DFT results

Ta3Mo12Co (Pm-3m); r2SCAN; modulus of rigidity: 100 GPa; E-modulus: 265 GPa